Calculated properties

r²SCAN gives NaSc2BiO6 (R3) an εs of 14. EAM (force field) gives intermetallic Mo5CuAl2 (P-4m2, No. 115) a polycrystalline shear modulus in the Voigt-Reuss-Hill approximation of 78.45 GPa, a VRH-averaged elastic modulus E of 206.1 GPa, a C11 of 323.4 GPa, a C12 of 112.0 GPa, a C13 of 113.6 GPa and a C33 of 333.3 GPa.